{"compound": "Rh2Pt6Zn", "space_group": "P42/mnm", "method": "r²SCAN", "interband ε2 (3 eV)": 13, "interband ε2 (5 eV)": 5.2}
{"compound": "K4NpTa3O12", "space_group": "Im-3m", "method": "r2SCAN shifted to the HSE06 gap", "refractive index at long wavelengths": 2.06, "electronic permittivity": 4.22, "refractive index at 589 nm": 2.11, "Abbe number": 22, "onset of direct absorption at 1 per μm [eV]": 2.93, "computed onset above band gap [eV]": 0.03}